Simulation summary

[ωB97M-V//ωB97X-D3(BJ)] the gas-phase ion-pair formation e⁻ + Y(OH)(OEt)2 → Y(OEt)2⁺ + OH⁻ + e⁻ (remark: not checked against measurements): thermochemical threshold at 0 K = 8.95 eV
[B2GP-PLYP-D3(BJ)//ωB97X-D3(BJ)] the gas-phase dissociative ionization e⁻ + Ni(allyl)(hfac) → Ni(allyl) + hfac⁺ (rearranged) + 2 e⁻, hfac: hexafluoroacetylacetonato (remark: not checked against measurements): thermochemical threshold at 0 K = 15.07 eV
[CCSD(T)//ωB97X-D3(BJ)] gas-phase dissociative ionization e⁻ + SiMe2(OtBu) → SiMe(OtBu)⁺ + CH3 + 2 e⁻ (remark: not checked against measurements): thermochemical threshold at 0 K = 9.83 eV
[ωB97M-V//ωB97X-D3(BJ)] the gas-phase dissociative electron attachment e⁻ + Mo(CO)5(py) → Mo(CO)4(py)⁻ + CO, py: pyridine (remark: not checked against measurements): thermochemical threshold at 0 K = 0.50 eV
[PBE0-D3(BJ)//ωB97X-D3(BJ)] the gas-phase dissociative electron attachment e⁻ + BH(tBu)2 → B(tBu)2 + H⁻ (remark: not checked against measurements): thermochemical threshold at 0 K = 3.61 eV
[PBE0-D3(BJ)//ωB97X-D3(BJ)] gas-phase ion-pair formation e⁻ + Te(NEt2)(OH) → Te(OH)⁻ + NEt2⁺ (rearranged) + e⁻ (remark: not checked against measurements): thermochemical threshold at 0 K = 5.32 eV
[ωB97M-V//ωB97X-D3(BJ)] reaction Nb(CF₃)Cl₄(g) + e⁻ → NbCl₄(g) + CF₃⁻(g) (remark: not checked against measurements): thermochemical threshold at 0 K = -0.43 eV
[PBE0-D3(BJ)//ωB97X-D3(BJ)] gas-phase dissociative ionization e⁻ + NbCl5(NCMe) → NbCl4(NCMe) + Cl⁺ + 2 e⁻, NCMe: acetonitrile (remark: not checked against measurements): thermochemical threshold at 0 K = 15.81 eV
[PBE0-D3(BJ)//ωB97X-D3(BJ)] the gas-phase dissociative ionization e⁻ + LaCl3(PMe3) → LaCl3⁺ + PMe3 + 2 e⁻ (remark: not checked against measurements): thermochemical threshold at 0 K = 11.28 eV
[CCSD(T)//ωB97X-D3(BJ)] dissociative ionization of isolated Mg(OH)(Me-amd) by electron impact, forming Mg(OH) plus Me-amd⁺ in a rearranged structure and 2 electrons, Me-amd: N,N'-dimethylacetamidinato (remark: not checked against measurements): thermochemical threshold at 0 K = 12.66 eV
[r²SCAN-D4//ωB97X-D3(BJ)] gas-phase dissociative ionization e⁻ + TeCl(OSiMe3) → Te(OSiMe3) + Cl⁺ + 2 e⁻ (remark: not checked against measurements): thermochemical threshold at 0 K = 15.76 eV
[PBE0-D3(BJ)//ωB97X-D3(BJ)] gas-phase dissociative electron attachment e⁻ + Ti(NHMe)(NMe2)3 → Ti(NMe2)3⁻ + NHMe (remark: not checked against measurements; a ground state's spin is unsure): thermochemical threshold at 0 K = 3.37 eV
[ωB97M-V//ωB97X-D3(BJ)] gas-phase ion-pair formation e⁻ + Cu(Me-amd)2 → Cu(Me-amd)⁺ + Me-amd⁻ + e⁻, Me-amd: N,N'-dimethylacetamidinato (remark: not checked against measurements): thermochemical threshold at 0 K = 7.91 eV
[CCSD(T)//ωB97X-D3(BJ)] gas-phase dissociative electron attachment e⁻ + Mo(CO)(NH₃) → Mo(NH₃)⁻ (as loosely held pieces) + CO (remark: not checked against measurements): thermochemical threshold at 0 K = 0.62 eV
[CCSD(T)//ωB97X-D3(BJ)] the gas-phase dissociative ionization e⁻ + AsMe2(NHtBu) → AsMe(NHtBu)⁺ + CH3 + 2 e⁻ (remark: not checked against measurements): thermochemical threshold at 0 K = 8.90 eV
[r²SCAN-D4//ωB97X-D3(BJ)] gas-phase dissociative electron attachment e⁻ + MgCp2(NH3) → MgCp(NH3) + Cp⁻ (remark: not checked against measurements): thermochemical threshold at 0 K = 1.55 eV